DFT-r2SCAN run on Sc4InGa2N7 [I4mm] finished: formation energy from the elements = -1.26 eV/atom
DFT (LDA) run on WMo2CrN4 [P-6m2] (remark: doubtful: it includes the strain energy of another functional's geometry) finished: formation energy from the elements = -1.02 eV/atom
DFT (LDA) run on Cr3Nb2C2 [C2/m, No. 12] (remark: doubtful: it includes the strain energy of another functional's geometry) finished: formation energy from the elements = -0.24 eV/atom
vdW-DF2 run on Hg2Cd3STe4 [P1, No. 1] (remark: doubtful: it includes the strain energy of another functional's geometry) finished: formation energy from the elements = -0.23 eV/atom
WC run on Au2Hg2Pt4Zr [Imm2, No. 44] (remark: doubtful: it includes the strain energy of another functional's geometry) finished: formation energy from the elements = -0.29 eV/atom
optB88-vdW run on NbCs2Cl4I2 [I4/mmm, No. 139] (remark: doubtful: it includes the strain energy of another functional's geometry) finished: formation energy from the elements = -1.79 eV/atom
r2SCAN+rVV10 run on Mn6Ge2P [P-62m, No. 189] (remark: doubtful: it includes the strain energy of another functional's geometry) finished: formation energy from the elements = -0.40 eV/atom
DFT-HSE06 run on Co2Sc3Si4 [C2/m, No. 12] (remark: doubtful: it includes the strain energy of another functional's geometry) finished: formation energy from the elements = -0.72 eV/atom
DFT-r2SCAN run on Ba2Sr2Zn [I4/mmm] finished: formation energy from the elements = -0.08 eV/atom
DFT-HSE06 run on Pb5STe4 [Immm, No. 71] finished: formation energy from the elements = -0.46 eV/atom
DFT-HSE06 run on SnTiSr2O6 [Fm-3m, No. 225] finished: formation energy from the elements = -2.80 eV/atom
DFT-PBEsol run on Au5Ba2Sb2As [P-4m2, No. 115] finished: formation energy from the elements = -0.48 eV/atom
DFT (LDA) run on SnTi4C2Se [P-6m2, No. 187] (remark: doubtful: it includes the strain energy of another functional's geometry) finished: formation energy from the elements = -1.00 eV/atom
DFT-r2SCAN run on Cu6LaSi2 [P4/mmm, No. 123] finished: formation energy from the elements = -0.30 eV/atom
DFT-r2SCAN run on AlCo3Mn2 [Cmmm, No. 65] finished: formation energy from the elements = -0.30 eV/atom
rMS-RPBEl run on Ga3AlPN2As [Pm] finished: formation energy from the elements = -0.30 eV/atom